DFT results

Rb2CdZn2O4 in C2/m by r²SCAN => principal component of the electric field gradient at the rubidium site 3.90 ×10²¹ V/m², EFG asymmetry parameter η at the Rb site 0.96, magnitude of the Rb quadrupole coupling constant 12.6 MHz, highest NQR transition frequency for Rb 7.18 MHz, principal component of the electric field gradient at the cadmium site 24.8 ×10²¹ V/m², EFG asymmetry parameter η at the Cd site 0.20
Rb2Mo2O5(C2O4)2·2H2O in P21/c by r2SCAN+U+rVV10 => principal component of the electric field gradient at the rubidium site 1.94 ×10²¹ V/m², EFG asymmetry parameter η at the Rb site 0.74, magnitude of the Rb quadrupole coupling constant 6.25 MHz, highest NQR transition frequency for Rb 3.40 MHz, principal component of the electric field gradient at the molybdenum site -10.2 ×10²¹ V/m², EFG asymmetry parameter η at the Mo site 0.69
Cs2Sc2Se6U in C2/m by r2SCAN+rVV10 => principal component of the electric field gradient at the cesium site -13.0 ×10²¹ V/m², EFG asymmetry parameter η at the Cs site 0.03, magnitude of the Cs quadrupole coupling constant 1.08 MHz, highest NQR transition frequency for Cs 0.232 MHz, principal component of the electric field gradient at the scandium site 0.197 ×10²¹ V/m², EFG asymmetry parameter η at the Sc site 0.14
InScZr2 in I4/mmm by r²SCAN => principal component of the electric field gradient at the scandium site -2.83 ×10²¹ V/m², EFG asymmetry parameter η at the Sc site 0.00, magnitude of the Sc quadrupole coupling constant 15.1 MHz, highest NQR transition frequency for Sc 3.23 MHz, principal component of the electric field gradient at the zirconium site 1.33 ×10²¹ V/m², EFG asymmetry parameter η at the Zr site 0.00
BaIn2Ni2 in P4/nmm by r²SCAN => principal component of the electric field gradient at the barium site -0.33 ×10²¹ V/m², EFG asymmetry parameter η at the Ba site 0.00, magnitude of the Ba quadrupole coupling constant 1.89 MHz, highest NQR transition frequency for Ba 0.946 MHz
AlBaPd2 in R-3m by r²SCAN => principal component of the electric field gradient at the barium site -17.0 ×10²¹ V/m², EFG asymmetry parameter η at the Ba site 0.00, magnitude of the Ba quadrupole coupling constant 96.8 MHz, highest NQR transition frequency for Ba 48.4 MHz, principal component of the electric field gradient at the palladium site 7.13 ×10²¹ V/m², EFG asymmetry parameter η at the Pd site 0.00
K2NaAlSb2 in Ibam by r2SCAN+rVV10 => principal component of the electric field gradient at the antimony site -15.7 ×10²¹ V/m², EFG asymmetry parameter η at the Sb site 0.12, magnitude of the Sb quadrupole coupling constant 207 MHz, highest NQR transition frequency for Sb 61.8 MHz
F7NaRb2Zn2 in I4/mmm by r²SCAN => principal component of the electric field gradient at the rubidium site -0.025 ×10²¹ V/m², EFG asymmetry parameter η at the Rb site 0.00, magnitude of the Rb quadrupole coupling constant 0.082 MHz, highest NQR transition frequency for Rb 0.041 MHz, principal component of the electric field gradient at the sodium site 0.068 ×10²¹ V/m², EFG asymmetry parameter η at the Na site 0.00
Ni2PdSc3Sn3 in P-62m by r²SCAN => principal component of the electric field gradient at the scandium site -1.10 ×10²¹ V/m², EFG asymmetry parameter η at the Sc site 0.13, magnitude of the Sc quadrupole coupling constant 5.86 MHz, highest NQR transition frequency for Sc 1.25 MHz, principal component of the electric field gradient at the nickel site 2.25 ×10²¹ V/m², EFG asymmetry parameter η at the Ni site 0.00
Fe2TiIn in P4/mmm by r²SCAN => principal component of the electric field gradient at the indium site 8.25 ×10²¹ V/m², EFG asymmetry parameter η at the In site 0.00, magnitude of the In quadrupole coupling constant 154 MHz, highest NQR transition frequency for In 25.7 MHz
NbO6TaZn in P-31c by r²SCAN => principal component of the electric field gradient at the zinc site 0.72 ×10²¹ V/m², EFG asymmetry parameter η at the Zn site 0.00, magnitude of the Zn quadrupole coupling constant 2.12 MHz, highest NQR transition frequency for Zn 0.637 MHz, principal component of the electric field gradient at the tantalum site 14.6 ×10²¹ V/m², EFG asymmetry parameter η at the Ta site 0.00
Ga3Ir4SnSr2 in P-4m2 by r²SCAN => principal component of the electric field gradient at the strontium site 0.84 ×10²¹ V/m², EFG asymmetry parameter η at the Sr site 0.04, magnitude of the Sr quadrupole coupling constant 6.19 MHz, highest NQR transition frequency for Sr 1.03 MHz, principal component of the electric field gradient at the tin site -5.74 ×10²¹ V/m², EFG asymmetry parameter η at the Sn site 0.00